Formula, Space group, Method, Aggregate shear-wave velocity VS [km/s], Debye temperature from elastic wave velocities [K]
ordered Ga0.5Al0.5Sb, C2/m, PBE, 2.188, 251.7
Al3PAsSb, P3m1, LDA, 3.314, 383.3
Mo2NbTi, C2/m, LDA, 2.689, 360.9
TaAg3Se2Te2, Cmm2, PBEsol, 1.364, 146.2